Q: What does r²SCAN+rVV10 give for the band of the antisymmetric Mo-O stretch of O bonded to Mo and Si (mixed with the Si-O stretch of OH bonded to Si; one mode per cell) at the reacting site after the step O-H* + O-MoCl4* → (O)2MoCl3* + HCl (earlier: MoCl5 binds at O-H and loses Cl as HCl) on a-SiO2 surface at a coverage of 4.1 OH/nm² (1.5 nm² per periodic cell) (remark: one small patch, and a learned potential made the glass; the product may have lower forms)?
A: The mean length of the stretching bonds is 1.794 Å, the Cartesian force constant between the bond's two atoms (along the bond) is 28.9 eV/Å² and the share of the named motion in the band is 27 %.